Calculated properties

At the r²SCAN+rVV10 level, the SiTe2 (3 0 1) surface (I41/a) (remark: perhaps lowered by a distortion) shows a surface energy of 0.27 J/m2. According to r²SCAN, BaY2Hf4Te12 (C2/m) has a density of 6.15 g/cm³, an energy above competing phases of 34 meV/atom and a cohesive energy of 4.59 eV/atom. According to r²SCAN, Ti4Ni15Si (P4/m) has a net magnetic moment of 0.00 μB/atom. According to r²SCAN, Sc6SeO12 (R-3) has a density of 4.32 g/cm³, an energy above competing phases of 2 meV/atom and a cohesive energy of 6.40 eV/atom. At the r²SCAN+rVV10 level, the (103) surface of LiNb2S4 (C2/m) shows a surface energy of 0.43 J/m2. According to r²SCAN, Tl4In2Cr3HfTi2Se16 (C2) (remark: the magnetic order is undecided) has a net magnetic moment of 0.00 μB/atom. According to r²SCAN+rVV10, the InHf2S4 (0 0 1) surface (P2/m) has a surface energy of 0.18 J/m2. At the r²SCAN+U, with Sm³⁺ and U = 8 eV level, Sm3Au3Sb4 (I-43d) (U: 8, valence: 3) shows a position of the highest filled 4f level by r2SCAN+U of -8.1 eV and a position of the lowest empty 4f level by r2SCAN+U of 1.0 eV. According to HSE06+D3, (NH4)2ThW6(S2)6(S6)S2Br8Cl6 (P-1) has a volume of 21.2 Å³/atom. According to r²SCAN, MoAlSi (Pnma) has a volume of 14.2 Å³/atom. According to r²SCAN, from the Fermi surface, ThIr (Cmcm) has a mean plasma frequency of 5.56 eV. At the r²SCAN level, CaAg6O8 (Fm-3m) shows a formation energy of -0.57 eV/atom. At the r²SCAN+rVV10 level, PbGe5O12 (P-31m) shows a formation energy of -1.70 eV/atom. According to r²SCAN, MnFe3Co4 (Im-3m) has a formation energy of -0.23 eV/atom. At the r²SCAN+U level, V2MoO7 (P213) shows a formation energy of -2.22 eV/atom. According to r²SCAN, the (100) surface of HfMo7 (C2/m) has a surface energy of 3.00 J/m2. According to r²SCAN, the TaPt7 (1 0 1) surface (P4/mmm) has a surface energy of 2.12 J/m2. According to r²SCAN, TiB (Cmmm) has a density of 4.36 g/cm³, a cohesive energy of 6.18 eV/atom and a states at Fermi level of 0.301 per eV per atom. In experiments on TiB (Pnma), the density is 4.57 g/cm³ and the cohesive energy is 279 kcal/mol (298 K). At the r²SCAN level, a neutral Se vacancy in BaPdSe (Cmcm) (Se-rich) shows a formation energy of 3.48 eV. According to r²SCAN, the (103) surface of HfNb2C2 (Immm) (remark: on (103), with the saddle 0.50 eV below the gas) has a barrier to splitting gaseous H2O in r2SCAN of 0.00 eV. At the r²SCAN level, ordered Cs0.5Na0.5Sn0.25Si2.75As2P (Pm) shows a shear modulus of 18 GPa and a Young's modulus of 44 GPa. At the r²SCAN level, Ba3HgNb2O9 (P-3m1) shows a calculated band gap of 3.13 eV. At the r²SCAN+rVV10 level, CsCuHg2Si2Te6 (P-1) shows a density of 5.75 g/cm³, an energy above competing phases of 58 meV/atom and a cohesive energy of 2.86 eV/atom. At the r²SCAN level, FeIr (Pm-3m) shows a net magnetic moment of 0.00 μB/atom. At the r²SCAN level, the Ca2MgTeO6 (0 1 -1) surface (P-1) shows a surface energy of 0.98 J/m2. According to HSE, ordered In0.8Al0.2As (R3m) has a net magnetic moment of 0.00 μB/atom. According to HSE, InBrF2 (Cc) has a calculated least direct gap of 3.00 eV. According to r²SCAN, the Li2Mo2Se3 (0 0 1) surface (P-1) (remark: perhaps lowered by a distortion) has a surface energy of 0.46 J/m2. According to r²SCAN, the LiTh2N3 (1 1 2) surface (Immm) has a surface energy of 1.04 J/m2. At the r²SCAN level, W3TeS5 (C2/m) (elements: metals) shows an energy of the cheapest swap of two unlike atoms of 9.48 eV. At the r²SCAN level, Tl4Zr2Si3O12 (R-3c) shows a volume of 14.6 Å³/atom. According to LDA, O3-NaTiO2 has a formation energy of -2.79 eV/atom.